{"compound": "Nd₂Co₁₇B₃", "space_group": "R3̄m", "method": "PBE", "atomic volume [Å^3/atom]": 12}
{"compound": "Cs6OBr4", "space_group": "R-3c", "system": "+1.6% biaxial strain in the (0001) plane", "method": "PBE", "atomic volume [Å^3/atom]": 46}